First-principles data

BaNi5Sb3 (Cmcm, orthorhombic) / r²SCAN / average volume per atom 18.3 Å³/atom
KO2Tl (R-3m, rhombohedral) / r2SCAN+rVV10 / bulk modulus B 90 GPa
Cu2GeMgTe4 (I-42m, tetragonal) / strained cells' levels (r2SCAN, without spin-orbit coupling) / hole deformation potential 1.6 eV
RhSSb (P213, cubic) / DD-r2SCANH with spin-orbit coupling / energy by which the lowest direct gap exceeds the band gap with the DD-r2SCANH functional 0.30 eV